| Compound | Symmetry | Theory | Computed E_gap [eV] |
|---|---|---|---|
| In2IBr | Amm2 | HSE06 | 1.25 |
| BaNiS₂ | P4/nmm | PBEsol | 0.00 |
| Ag₂MoO₃(TeO₃) | R3 | r2SCAN | 2.19 |
| cesium ditungstate | C2/c | r2SCAN | 5.02 |